DFT results

With ωB97X-D3(BJ), we obtain for gaseous TaF5(NMe3) (name: pentafluoro(trimethylamine)tantalum) a maximum F-Ta-N angle of 176 deg.
With ωB97X-D3(BJ), we obtain for gaseous Ta(NEt)F3⁻ (doublet, anion of: (ethylimido)trifluorotantalum) a maximum F-Ta-N angle of 135 deg.
With ωB97X-D3(BJ), we obtain for gaseous TaF4(NHtBu) (name: (tert-butylamido)tetrafluorotantalum) a maximum F-Ta-N angle of 116 deg.